First-principles data

Task: estimate the DD-PBE0 on HSE06 geometries result for the Au_Si–O_i complex in Si (charge 0, spin 1/2, about Cs symmetry, nucleus: Au with 4 Si at 2.37 to 2.43 Å, part of the defect, 2.42 Å from the atom with the most spin) (remark: transition-metal guests' couplings missed their lab check).
Answer: isotropic hyperfine parameter a for ¹⁹⁷Au -38.6 MHz and ¹⁹⁷Au anisotropic hyperfine coupling b (A∥ = a + 2b) 17.8 MHz

Task: estimate the HSE06 result for the point defect Au_Zn in ZnO (charge +2, spin 1/2, about Cs symmetry, nucleus: Au with 5 O at 2.01 to 2.31 Å, part of the defect, 2.31 Å from the atom with the most spin) (remark: transition-metal guests' couplings missed their lab check; the orbital term is left out, and may be large).
Answer: isotropic hyperfine parameter a for ¹⁹⁷Au -24.1 MHz and ¹⁹⁷Au anisotropic hyperfine coupling b (A∥ = a + 2b) 10.9 MHz

Task: estimate the r²SCAN on HSE06 geometries result for the point defect Au_i in α-quartz SiO2 (charge +2, spin 1/2, about C2 symmetry, nucleus: Au with 2 O at 2.04 Å, part of the defect and with the most spin) (remark: transition-metal guests' couplings missed their lab check; the orbital term is left out, and may be large).
Answer: isotropic hyperfine parameter a for ¹⁹⁷Au 394 MHz and ¹⁹⁷Au anisotropic hyperfine coupling b (A∥ = a + 2b) 21.4 MHz

Q: What does DD-PBE0 on HSE06 geometries give for the point defect Au_Si in β-Si3N4 (charge +1, spin 1, about C1 symmetry, nucleus: Au with 4 N at 1.94 to 2.14 Å, part of the defect, 1.94 Å from the atom with the most spin) (remark: transition-metal guests' couplings missed their lab check; the orbital term is left out, and may be large)?
A: The isotropic hyperfine parameter a for ¹⁹⁷Au is -83.0 MHz and the ¹⁹⁷Au anisotropic hyperfine coupling b (A∥ = a + 2b) is 9.31 MHz.

Task: estimate the DD-PBE0 on HSE06 geometries result for the point defect Au_Ga in InGaZnO4 [#10] (Ga and Zn ordered in rows, charge +1, spin 1/2, about Cs symmetry, nucleus: Au with 5 O at 1.98 to 2.24 Å, part of the defect, 2.24 Å from the atom with the most spin) (remark: transition-metal guests' couplings missed their lab check; the orbital term is left out, and may be large).
Answer: isotropic hyperfine parameter a for ¹⁹⁷Au -25.8 MHz and ¹⁹⁷Au anisotropic hyperfine coupling b (A∥ = a + 2b) 13.0 MHz